Relaxed structures from a DFT study of these cases:
- C on O's site with added H near the interface of amorphous SiO2 on β-Ga2O3(-201)
- C on O's site near the interface of amorphous SiO2 on β-Ga2O3(-201)

They can include metastable forms and reference structures, such as a clean host or a free molecule. Learned potentials proposed many of the starting structures, and made any amorphous part.

A periodic cell (CGa60HO155Si33, charge +5), relaxed in r2SCAN:
250
Lattice="10.5862 0 0 0.3246 10.5813 0 0 0 27.0751" pbc="T T T"
Ga 8.064 0.533 0.28
Ga 4.148 6.758 0.257
Ga 10.364 2.842 0.503
Ga 1.826 4.728 0.616
O 9.818 1.088 0.813
O 8.114 9.345 0.84
O 3.563 5.125 0.918
O 5.856 7.106 0.891
O 9.055 6.522 1.02
Ga 6.434 8.782 1.131
O 2.094 0.334 1.189
O 1.453 3.053 1.21
O 10.83 8.859 1.202
O 7.021 1.581 1.344
O 3.094 7.95 1.32
O 4.151 2.339 1.417
O 6.375 4.463 1.409
O 5.189 10.049 1.413
O 9.193 3.802 1.531
O 0.914 5.928 1.647
Ga 7.537 3.195 2.15
Ga 4.637 4.035 2.13
Ga 0.213 0.047 2.19
Ga 5.378 1.151 2.185
Ga 9.109 8.386 2.172
Ga 6.662 6.076 2.304
Ga 1.538 7.506 2.348
Ga 3.575 9.559 2.296
Ga 2.533 2.049 2.378
Ga 9.786 5.418 2.454
O 7.271 7.951 2.916
O 9.596 9.996 3.193
O 0.847 1.453 3.324
O 5.855 2.823 3.312
O 1.795 9.255 3.265
O 3.545 0.682 3.402
O 8.059 5.302 3.414
O 10.149 7.25 3.36
O 3.121 3.568 3.506
O 5.21 5.585 3.458
O 6.374 0.108 3.597
O 8.537 2.289 3.629
O 0.187 4.391 3.749
O 4.558 8.525 3.655
O 2.385 6.494 3.761
Ga 8.09 0.564 3.991
Ga 10.265 2.673 4.036
Ga 6.256 9.007 4.111
Ga 1.928 4.765 4.156
Ga 4.119 6.832 4.17
Ga 5.667 3.054 5.045
Ga 1.69 9.33 5.113
Ga 3.487 0.918 5.209
Ga 7.856 5.186 5.22
Ga 10.065 7.233 5.191
O 1.132 7.721 5.845
O 8.022 0.624 5.91
O 5.143 1.44 5.865
O 7.294 3.542 5.865
O 9.514 5.627 5.928
O 8.858 8.408 5.944
O 3.285 9.856 5.891
O 10.149 2.789 5.982
O 6.126 9.123 5.985
O 0.544 10.515 5.959
O 2.351 2.072 6.132
O 1.768 4.867 6.078
O 6.689 6.34 6.072
O 3.948 6.98 6.067
O 4.686 4.055 6.336
Ga 6.263 0.263 6.894
Ga 0.728 1.516 6.875
Ga 8.431 2.371 6.896
Ga 9.551 9.929 6.877
Ga 2.163 6.631 7.021
Ga 7.35 7.859 7.013
Ga 4.361 8.772 6.995
Ga 10.562 4.52 7.062
Ga 5.143 5.854 7.128
Ga 2.852 3.636 7.155
Ga 5.595 3.116 7.838
O 9.655 1.104 7.929
O 6.867 1.831 7.933
O 7.773 9.626 7.944
O 3.339 5.4 8.08
O 5.564 7.598 8.05
O 2.845 8.16 8.133
O 5.048 10.3 8.115
O 1.116 3.283 8.157
O 9.026 3.865 8.178
O 0.636 6.004 8.193
O 10.547 8.843 8.196
O 8.303 6.81 8.401
O 1.778 0.495 8.517
O 3.942 2.627 8.453
O 6.116 4.757 8.48
Ga 7.866 5.085 8.889
Ga 10.029 7.215 8.878
Ga 1.603 9.242 8.884
Ga 3.647 0.898 8.972
H 1.328 0.996 9.27
Ga 9.45 1.192 9.741
Ga 5.258 7.929 9.84
Ga 7.708 9.717 9.752
Ga 3.081 5.626 9.886
Ga 0.868 3.524 10.008
O 9.415 10.035 10.248
O 0.499 1.732 10.433
O 4.727 6.247 10.382
O 6.964 8.254 10.491
O 6.767 0.807 10.573
C 7.717 1.665 10.597
O 2.548 4.012 10.606
O 1.996 6.875 10.719
O 4.206 9.117 10.725
O 1.362 9.468 10.733
O 3.303 1.153 10.783
O 7.687 5.23 10.841
O 9.846 7.278 10.79
O 10.391 4.566 11.194
O 7.602 2.619 11.439
Ga 5.835 5.273 11.436
Ga 8.041 7.155 11.661
Ga 2.712 8.415 11.701
Ga 10.26 9.168 11.676
Ga 3.481 2.783 11.777
O 5.099 3.692 11.812
Ga 0.636 6.2 11.808
Ga 1.36 0.751 11.997
Ga 4.479 10.495 12.172
Ga 8.746 4.277 12.272
O 8.643 8.767 12.545
O 6.381 6.574 12.588
O 10.258 0.265 12.654
Ga 6.204 2.342 12.83
O 1.917 2.402 12.819
O 2.792 10.034 12.78
O 4.607 1.543 12.949
O 3.698 7.306 12.912
O 0.665 7.885 12.952
O 8.888 6.016 13.145
O 5.684 9.457 13.145
O 1.729 5.3 13.15
O 9.733 3.049 13.354
O 7.428 0.877 13.554
O 7.082 3.796 13.61
Ga 7.435 9.627 13.592
Ga 9.214 1.314 13.704
Ga 0.922 3.689 13.693
Ga 5.412 7.707 13.693
Ga 2.969 6.368 14.257
O 7.228 7.931 14.544
Si 8.311 6.691 14.592
Si 0.415 8.028 14.572
O 0.767 9.537 14.966
Si 6.944 4.053 15.235
O 9.623 7.455 15.169
O 1.476 6.97 15.273
O 4.515 7.294 15.301
O 0.576 4.266 15.399
O 7.739 5.452 15.479
O 9.251 0.658 15.585
O 5.364 4.198 15.637
O 7.503 2.667 15.867
O 2.95 5.265 15.918
Si 1.272 5.489 16.131
Si 0.461 10.546 16.2
O 1.124 1.214 16.369
O 3.146 2.85 16.414
Si 8.02 1.322 16.596
Si 4.046 4.161 16.592
Si 4.662 8.017 16.782
O 6.856 0.259 16.905
O 3.71 9.34 16.874
O 6.213 8.448 17.021
Si 2.103 2.063 17.389
O 0.615 5.906 17.476
O 0.35 9.603 17.466
O 8.927 1.668 17.852
O 4.146 7.054 17.973
Si 6.657 9.681 17.994
O 4.34 4.521 18.123
O 3.066 1.106 18.217
O 8.175 4.151 18.26
Si 3.705 10.123 18.332
O 1.283 3.034 18.381
O 6.387 6.066 18.793
O 5.272 10.026 18.805
Si 4.787 5.899 18.926
O 9.011 6.482 18.933
Si 8.485 2.74 19.001
Si 10.616 6.302 18.954
Si 0.844 9.266 19.008
O 7.885 9.366 18.985
Si 7.807 5.436 19.207
O 2.426 9.558 19.158
O 0.69 7.702 19.324
O 7.07 2.22 19.577
Si 0.647 3.478 19.845
O 0.508 5.092 19.886
O 10.355 10.129 19.854
O 9.755 2.823 19.981
Si 8.824 9.712 20.291
O 4.253 5.965 20.431
O 7.742 4.886 20.706
Si 6.777 1.551 21.044
O 7.79 0.307 21.105
O 5.237 1.08 21.106
O 1.546 3.027 21.073
O 9.036 8.463 21.288
O 3.167 10.399 21.71
Si 4.329 5.61 22.047
O 7.22 2.659 22.127
Si 7.182 4.279 22.113
Si 4.058 0.835 22.188
O 5.628 4.677 22.261
O 2.964 4.825 22.437
Si 2.3 3.354 22.477
O 0.839 8.808 22.491
O 3.474 2.272 22.599
Si 9.792 8.6 22.732
Si 2.098 9.802 22.832
O 4.514 6.913 22.987
O 8.178 4.865 23.223
O 9.208 9.95 23.431
O 4.751 0.224 23.514
O 1.127 0.556 23.453
O 9.349 7.277 23.552
O 1.262 3.15 23.733
O 3.06 9.167 23.962
Si 8.259 6.202 24.128
O 6.762 6.743 24.27
Si 0.754 1.77 24.414
Si 5.21 7.13 24.465
Si 4.38 9.871 24.622
O 9.753 1.612 24.691
Si 8.914 0.193 24.81
O 5.359 8.671 25.018
O 7.585 0.591 25.611
O 8.732 5.768 25.601
O 4.302 6.403 25.578
O 9.941 9.697 25.847
O 3.655 0.164 25.942
O 1.414 1.553 25.921
O 0.294 7.215 26.249
O 1.831 9.423 26.279
Si 2.192 0.273 26.598
O 0.203 4.604 26.642
Si 0.41 8.778 26.605
Si 9.853 6.021 26.696

A periodic cell (CGa60HO155Si33, charge +5), relaxed in r2SCAN:
250
Lattice="10.5862 0 0 0.3246 10.5813 0 0 0 27.0751" pbc="T T T"
Ga 4.154 6.725 0.243
Ga 8.065 0.501 0.277
Ga 10.364 2.812 0.495
Ga 1.829 4.695 0.603
O 9.819 1.058 0.806
O 8.118 9.311 0.826
O 3.568 5.091 0.9
O 5.863 7.073 0.876
O 9.064 6.497 1.016
Ga 6.437 8.75 1.116
O 2.095 0.308 1.181
O 1.452 3.024 1.202
O 10.832 8.831 1.191
O 7.021 1.548 1.338
O 3.099 7.913 1.308
O 4.152 2.307 1.409
O 6.38 4.427 1.396
O 5.192 10.017 1.401
O 9.19 3.777 1.512
O 0.92 5.889 1.647
Ga 7.54 3.162 2.142
Ga 4.642 4.001 2.12
Ga 0.209 0.018 2.183
Ga 5.378 1.119 2.178
Ga 9.112 8.352 2.163
Ga 6.669 6.042 2.288
Ga 1.542 7.47 2.333
Ga 3.578 9.526 2.28
Ga 2.533 2.017 2.369
Ga 9.788 5.381 2.447
O 7.274 7.917 2.905
O 1.797 9.213 3.242
O 9.591 9.964 3.181
O 0.85 1.42 3.317
O 5.856 2.792 3.306
O 3.543 0.644 3.39
O 8.061 5.27 3.404
O 5.21 5.55 3.433
O 10.153 7.218 3.358
O 3.121 3.535 3.494
O 6.375 0.075 3.586
O 8.546 2.257 3.613
O 4.562 8.489 3.641
O 0.185 4.351 3.743
O 2.379 6.465 3.766
Ga 8.089 0.537 3.982
Ga 10.269 2.633 4.048
Ga 1.926 4.727 4.142
Ga 4.123 6.792 4.147
Ga 6.259 8.974 4.096
Ga 5.671 3.007 5.044
Ga 1.683 9.268 5.084
Ga 3.476 0.867 5.198
Ga 7.863 5.137 5.212
Ga 10.066 7.182 5.189
O 5.13 1.391 5.841
O 7.303 3.494 5.844
O 8.012 0.601 5.904
O 9.522 5.576 5.922
O 1.125 7.683 5.869
O 3.274 9.793 5.863
O 0.513 10.451 5.884
O 10.155 2.732 5.991
O 3.966 6.921 6.042
O 8.862 8.356 5.953
O 6.133 9.088 5.974
O 2.34 2.019 6.125
O 1.763 4.812 6.072
O 6.701 6.288 6.076
O 4.684 4.003 6.336
Ga 0.734 1.411 6.845
Ga 9.53 9.906 6.833
Ga 6.227 0.232 6.899
Ga 8.429 2.338 6.908
Ga 2.18 6.547 6.978
Ga 7.349 7.816 7.015
Ga 4.38 8.73 6.961
Ga 10.551 4.47 7.082
Ga 5.148 5.803 7.119
Ga 2.824 3.582 7.169
O 9.673 1.036 7.928
O 6.833 1.799 7.907
Ga 5.542 3.064 7.851
O 7.778 9.608 7.935
O 5.589 7.567 8.034
O 8.995 3.836 8.15
O 3.343 5.346 8.074
O 2.912 8.024 8.109
O 4.962 10.279 8.087
O 1.1 3.269 8.194
O 0.631 5.995 8.182
O 10.522 8.877 8.274
O 3.885 2.564 8.438
O 8.305 6.779 8.403
O 1.635 0.372 8.468
O 6.098 4.704 8.493
Ga 1.696 9.103 8.807
Ga 3.459 0.842 8.943
Ga 7.853 5.055 8.874
Ga 10.026 7.196 8.881
Ga 10.463 0.585 9.527
H 8.176 1.861 9.643
Ga 7.791 9.782 9.73
Ga 5.294 7.961 9.816
Ga 3.088 5.654 9.872
Ga 0.882 3.512 10.044
O 4.739 6.277 10.365
O 9.403 10.287 10.39
O 6.665 0.796 10.541
C 7.531 1.72 10.504
O 7.005 8.316 10.457
O 2.563 4.052 10.633
O 1.291 9.503 10.643
O 0.491 1.829 10.695
O 1.994 6.923 10.694
O 4.187 9.127 10.677
O 3.328 1.176 10.779
O 7.702 5.216 10.83
O 9.837 7.329 10.788
O 10.407 4.622 11.193
Ga 5.85 5.284 11.404
O 7.636 2.546 11.453
Ga 8.041 7.193 11.645
Ga 2.703 8.457 11.678
Ga 10.255 9.223 11.725
Ga 3.522 2.807 11.758
O 5.159 3.682 11.769
Ga 0.64 6.245 11.802
Ga 4.495 10.528 12.107
Ga 1.383 0.875 12.15
Ga 8.781 4.313 12.262
O 6.382 6.607 12.545
O 8.636 8.799 12.547
O 2.798 10.062 12.736
O 10.321 0.249 12.781
O 4.63 1.555 12.941
Ga 6.231 2.342 12.858
O 2.013 2.477 12.93
O 3.69 7.345 12.895
O 0.673 7.933 12.954
O 8.887 6.053 13.136
O 5.686 9.477 13.096
O 1.722 5.361 13.155
O 9.755 3.082 13.356
O 7.438 0.894 13.587
O 7.103 3.812 13.606
Ga 7.424 9.653 13.593
Ga 9.222 1.348 13.708
Ga 0.938 3.749 13.717
Ga 5.408 7.734 13.659
Ga 2.972 6.415 14.256
O 7.217 7.951 14.528
Si 8.313 6.722 14.583
Si 0.425 8.062 14.582
O 0.803 9.553 15.006
Si 6.959 4.077 15.23
O 9.621 7.496 15.159
O 1.481 7.002 15.281
O 4.518 7.333 15.283
O 0.574 4.313 15.418
O 7.747 5.481 15.47
O 9.263 0.682 15.597
O 5.376 4.219 15.625
O 7.517 2.694 15.868
O 2.964 5.295 15.912
Si 1.29 5.527 16.146
Si 0.467 10.573 16.22
O 1.134 1.239 16.387
O 3.15 2.881 16.418
Si 8.031 1.346 16.599
Si 4.058 4.188 16.584
Si 4.671 8.045 16.771
O 6.863 0.287 16.908
O 3.718 9.367 16.872
O 6.222 8.476 17.009
Si 2.116 2.091 17.399
O 0.654 5.945 17.5
O 0.34 9.635 17.489
O 8.935 1.694 17.858
O 4.161 7.077 17.961
Si 6.666 9.704 17.991
O 4.363 4.546 18.113
O 3.087 1.133 18.22
O 8.171 4.173 18.259
Si 3.715 10.148 18.332
O 1.296 3.059 18.394
O 6.399 6.101 18.8
O 5.282 10.041 18.806
Si 4.799 5.925 18.92
O 9.029 6.496 18.936
Si 8.487 2.764 19.004
Si 10.634 6.328 18.973
Si 0.847 9.296 19.024
O 7.897 9.384 18.979
Si 7.817 5.459 19.208
O 2.432 9.588 19.156
O 0.696 7.732 19.349
O 7.076 2.235 19.579
Si 0.654 3.499 19.855
O 0.524 5.115 19.904
O 10.36 10.155 19.876
O 9.757 2.853 19.983
Si 8.826 9.726 20.293
O 4.255 5.979 20.422
O 7.748 4.9 20.704
Si 6.776 1.563 21.042
O 7.779 0.312 21.109
O 5.234 1.099 21.102
O 1.545 3.034 21.083
O 9.037 8.468 21.282
O 3.17 10.408 21.705
Si 4.332 5.618 22.037
O 7.224 2.669 22.126
Si 7.186 4.288 22.108
Si 4.061 0.842 22.188
O 5.631 4.684 22.249
O 2.97 4.83 22.435
Si 2.304 3.359 22.485
O 0.846 8.809 22.48
O 3.475 2.276 22.612
Si 9.799 8.602 22.723
Si 2.101 9.806 22.824
O 4.522 6.92 22.977
O 8.184 4.869 23.217
O 1.126 0.558 23.446
O 9.217 9.952 23.421
O 4.758 0.221 23.507
O 9.359 7.278 23.544
O 1.266 3.152 23.742
O 3.063 9.168 23.952
Si 8.268 6.205 24.121
O 6.771 6.751 24.26
Si 0.756 1.767 24.413
Si 5.217 7.128 24.456
Si 4.384 9.869 24.615
O 9.756 1.606 24.697
Si 8.921 0.182 24.807
O 5.357 8.666 25.017
O 7.59 0.571 25.608
O 8.737 5.765 25.593
O 4.313 6.386 25.562
O 9.949 9.675 25.832
O 3.657 0.159 25.934
O 1.415 1.539 25.92
O 0.306 7.192 26.244
O 1.837 9.405 26.271
Si 2.193 0.256 26.591
O 0.206 4.58 26.631
Si 0.415 8.757 26.595
Si 9.861 6 26.688

A periodic cell (CGa60HO155Si33, charge +4, net moment 1 μB), relaxed in r2SCAN:
250
Lattice="10.5862 0 0 0.3246 10.5813 0 0 0 27.0751" pbc="T T T"
Ga 8.062 0.528 0.284
Ga 4.151 6.76 0.26
Ga 10.355 2.841 0.514
Ga 1.827 4.724 0.61
O 9.819 1.083 0.803
O 8.115 9.339 0.832
O 3.565 5.121 0.899
O 5.862 7.107 0.881
O 9.065 6.531 1.022
O 2.094 0.33 1.176
O 1.455 3.044 1.185
Ga 6.435 8.783 1.153
O 10.833 8.858 1.195
O 7.02 1.581 1.34
O 3.087 7.948 1.311
O 4.152 2.34 1.4
O 6.37 4.46 1.4
O 5.181 10.049 1.384
O 9.17 3.823 1.489
O 0.914 5.921 1.646
Ga 4.634 4.033 2.129
Ga 0.213 0.041 2.19
Ga 5.367 1.148 2.175
Ga 7.535 3.199 2.15
Ga 9.112 8.376 2.168
Ga 6.659 6.072 2.298
Ga 3.578 9.557 2.292
Ga 2.533 2.047 2.366
Ga 1.538 7.501 2.35
Ga 9.785 5.404 2.458
O 7.274 7.947 2.91
O 9.59 9.992 3.181
O 0.857 1.445 3.307
O 5.86 2.818 3.308
O 1.792 9.249 3.259
O 3.552 0.68 3.379
O 8.057 5.295 3.402
O 5.199 5.586 3.436
O 10.155 7.243 3.361
O 3.118 3.577 3.467
O 6.37 0.09 3.556
O 8.569 2.288 3.595
O 4.575 8.508 3.617
O 0.191 4.358 3.729
O 2.377 6.498 3.765
Ga 8.074 0.578 3.948
Ga 10.291 2.639 4.095
Ga 1.926 4.758 4.147
Ga 6.257 9.001 4.119
Ga 4.118 6.829 4.168
Ga 5.683 3.035 5.05
Ga 1.685 9.328 5.115
Ga 3.473 0.915 5.195
Ga 7.864 5.178 5.217
Ga 10.077 7.215 5.197
O 5.141 1.417 5.83
O 7.319 3.526 5.834
O 3.312 9.821 5.826
O 7.987 0.639 5.864
O 9.531 5.602 5.909
O 1.119 7.735 5.884
O 0.532 10.511 5.945
O 10.171 2.747 6.006
O 8.874 8.395 5.952
O 6.134 9.115 5.979
O 2.337 2.084 6.071
O 1.777 4.862 6.056
O 6.7 6.338 6.058
O 3.957 6.969 6.052
O 4.701 4.042 6.324
Ga 9.501 9.986 6.765
Ga 6.223 0.263 6.908
Ga 8.437 2.371 6.898
Ga 0.801 1.452 7.005
Ga 10.573 4.474 7.046
Ga 2.187 6.612 7.007
Ga 7.353 7.849 7.024
Ga 4.359 8.782 7.005
Ga 2.856 3.618 7.131
Ga 5.149 5.844 7.12
O 9.615 1.067 7.921
O 6.858 1.827 7.919
Ga 5.576 3.104 7.868
O 7.78 9.627 7.928
O 5.569 7.59 8.039
O 1.126 3.263 8.14
O 3.349 5.386 8.066
O 2.849 8.128 8.117
O 5.034 10.311 8.114
O 9.022 3.848 8.168
O 0.658 5.983 8.154
O 1.807 0.436 8.342
O 10.518 8.868 8.336
O 3.919 2.616 8.431
O 8.329 6.787 8.387
O 6.12 4.751 8.464
Ga 3.511 0.895 8.937
Ga 7.866 5.066 8.903
Ga 10.056 7.101 8.924
Ga 1.723 9.322 8.885
H 10.017 9.395 9.131
Ga 9.461 1.242 9.736
Ga 7.627 9.74 9.739
Ga 5.233 7.911 9.835
Ga 3.07 5.611 9.879
Ga 0.877 3.497 10.007
O 9.419 9.998 10.147
O 4.719 6.227 10.374
O 0.394 1.804 10.549
O 6.947 8.242 10.458
O 6.769 0.789 10.598
C 7.721 1.654 10.612
O 2.552 4 10.606
O 1.99 6.869 10.716
O 4.175 9.111 10.697
O 1.338 9.467 10.72
O 3.262 1.148 10.782
O 7.678 5.234 10.84
O 9.84 7.292 10.795
O 10.389 4.596 11.17
O 7.599 2.607 11.445
Ga 5.825 5.265 11.448
Ga 8.018 7.159 11.659
Ga 2.695 8.417 11.702
Ga 10.257 9.161 11.699
Ga 3.471 2.774 11.791
O 5.105 3.671 11.792
Ga 0.65 6.184 11.824
Ga 1.35 0.76 11.927
Ga 4.453 10.5 12.158
Ga 8.78 4.292 12.261
O 8.6 8.804 12.492
O 10.24 0.242 12.64
O 6.362 6.584 12.584
Ga 6.192 2.347 12.842
O 1.918 2.384 12.842
O 2.767 10.034 12.764
O 3.684 7.322 12.921
O 4.598 1.536 12.951
O 0.647 7.883 12.962
O 5.671 9.461 13.129
O 1.74 5.278 13.165
O 8.867 6.042 13.151
O 9.727 3.061 13.383
O 7.419 0.894 13.581
O 7.052 3.804 13.63
Ga 7.419 9.645 13.594
Ga 9.217 1.316 13.688
Ga 0.928 3.665 13.717
Ga 5.397 7.718 13.689
Ga 2.983 6.323 14.243
O 7.227 7.945 14.544
Si 8.305 6.702 14.6
Si 0.421 8.021 14.584
O 0.778 9.529 14.983
Si 6.942 4.062 15.247
O 9.622 7.463 15.183
O 1.485 6.959 15.271
O 4.525 7.299 15.314
O 0.595 4.258 15.431
O 7.736 5.463 15.493
O 9.252 0.65 15.604
O 5.371 4.206 15.687
O 7.512 2.685 15.894
O 2.956 5.274 15.976
Si 1.28 5.494 16.145
Si 0.46 10.543 16.205
O 1.126 1.21 16.388
O 3.161 2.844 16.442
Si 8.027 1.329 16.598
Si 4.047 4.165 16.625
Si 4.668 8.021 16.784
O 6.854 0.278 16.924
O 3.718 9.347 16.888
O 6.217 8.457 17.038
Si 2.102 2.063 17.4
O 0.61 5.931 17.484
O 0.357 9.604 17.48
O 8.928 1.669 17.866
O 4.156 7.064 17.987
Si 6.658 9.695 18.001
O 3.051 1.105 18.248
O 4.338 4.52 18.162
O 8.19 4.164 18.276
Si 3.708 10.125 18.344
O 1.282 3.041 18.39
O 6.389 6.07 18.811
O 5.276 10.038 18.82
Si 4.788 5.907 18.937
O 9.01 6.498 18.949
Si 8.492 2.747 19.004
Si 10.615 6.313 18.959
Si 0.85 9.269 19.016
O 7.888 9.379 18.994
Si 7.812 5.446 19.218
O 2.435 9.547 19.173
O 0.686 7.709 19.35
O 7.074 2.241 19.588
Si 0.647 3.486 19.848
O 0.502 5.099 19.892
O 10.364 10.137 19.866
O 9.757 2.826 19.994
Si 8.83 9.724 20.293
O 4.257 5.981 20.445
O 7.747 4.9 20.721
Si 6.784 1.564 21.047
O 7.798 0.321 21.11
O 5.243 1.095 21.107
O 1.549 3.042 21.077
O 9.035 8.473 21.291
O 3.174 10.41 21.704
O 7.222 2.667 22.139
Si 7.186 4.287 22.123
Si 4.334 5.62 22.054
Si 4.063 0.847 22.185
O 5.631 4.684 22.272
O 2.969 4.835 22.448
Si 2.302 3.364 22.48
O 0.845 8.813 22.489
O 3.476 2.283 22.6
Si 9.797 8.606 22.731
Si 2.101 9.813 22.823
O 4.52 6.925 22.989
O 8.184 4.867 23.235
O 1.123 0.57 23.43
O 9.212 9.954 23.43
O 4.757 0.236 23.509
O 9.358 7.28 23.548
O 1.264 3.157 23.734
O 3.064 9.181 23.953
Si 8.267 6.209 24.133
O 6.77 6.754 24.264
Si 0.756 1.772 24.408
Si 5.219 7.141 24.466
Si 4.386 9.881 24.616
O 9.756 1.614 24.685
Si 8.919 0.194 24.812
O 5.369 8.683 25.005
O 7.59 0.591 25.61
O 8.735 5.782 25.607
O 4.311 6.415 25.577
O 9.95 9.695 25.838
O 3.66 0.169 25.934
O 1.423 1.544 25.905
O 0.301 7.216 26.243
O 1.838 9.42 26.266
Si 2.196 0.269 26.592
O 0.208 4.609 26.632
Si 0.417 8.777 26.603
Si 9.861 6.024 26.702
